First-principles data

KNaLa2V2O8 (P21/m)
functional: DFT-HSE06
calculated Eg: 2.48 eV